Simulation summary

Hf2N2Ti (C2/m, monoclinic) by SevenNet-0 (machine-learned potential) => compression modulus 200 GPa
ordered RbBe4As0.5P2.5 (P2/m, monoclinic) by r²SCAN => hole effective mass (harmonic mean over directions) 0.391 m₀, formation energy referenced to the R-3m phases of RbBe4P3 and RbBe4As3 1.195 meV/atom
AgCl6Na (P-1, triclinic), neutral interstitial Na, simulation box of 32 atoms by r²SCAN+D3(BJ) => total spin magnetic moment of the cell 1 μ_B, largest local magnetic moment (spin contribution) 0.205 μ_B
Ir2La2O7 (Fd-3m, cubic), F at the O position (next to 4 La), 1 of 28 replaced by r²SCAN+D3(BJ) => substitution energy -0.26 eV
In2N6Sc3Y (P3m1, trigonal), neutral F interstitial, vs. pure elements, 48 atoms/cell by PET-MAD-S 1.6 (machine-learned potential) => defect formation enthalpy ΔHf -0.16 eV
Hf2Ir3Y2(10-11) surface (R-3m, rhombohedral), 7.8 Å thick layer by r²SCAN => vacuum work function 3.23 eV
Cs4Fe2O5 (C2/c, monoclinic) by LDA+U (remark: not the ground state) => largest local magnetic moment (spin contribution) 4.059 μ_B
Ir5Sn7 (I4mm, tetragonal), Ga at the Sn position (site 2 of 3), 1 of 21 replaced by PET-MAD-S 1.6 (machine-learned potential) => substitution energy -0.06 eV
SrRuSn3 (I4mm), (100) surface, 4.8 Å film by r²SCAN => electronic density of states near the Fermi level (within about 0.2 eV) 0.747 states/eV per atom
ClCs4F3 (Pm-3m, cubic) by GGA-PBEsol (remark: doubtful: the cell and its end members may not have kept one structure) => formation energy referenced to the Fm-3m phases of CsF and CsCl 86.17 meV/atom
ordered PbSe0.4Te0.6 (C2/m, monoclinic), Na at the Pb position (next to 6 Se), 1 of 15 replaced by DFT-LDA (remark: doubtful: it includes the strain energy of another functional's geometry) => substitution energy -0.58 eV
CaAu2In (P63/mmc) by SevenNet-l3i5 (machine-learned potential) => cell volume per atom 23.1 Å^3/atom
Au4Ca3In2Zn2 (P-3m1, trigonal), neutral interstitial Zn, vs. pure elements, 33 atoms/cell by GGA-PBEsol (remark: doubtful) => defect formation enthalpy ΔHf 0.13 eV
SZr (P4/nmm, tetragonal), Ir at the Zr position, 1 of 16 replaced by HSE03 (remark: doubtful: the cells may differ in a second way, such as a distortion that only some of them made, so their differences needn't come from the stated change) => electronic density of states near the Fermi level (within about 0.4 eV) 0.434 states/eV per atom
Ba2SeTe (Pmmn), (001) surface, 9.6 Å film by HSE => mean nearest-neighbour distance 3.293 Å, vertical distance between the film's topmost and bottommost nuclei 7.224 Å, smallest interatomic separation 3.190 Å
CSeTiZr (P-6m2, hexagonal) by r²SCAN => a-axis lattice constant 3.381 Å, unit-cell parameter c 12.10 Å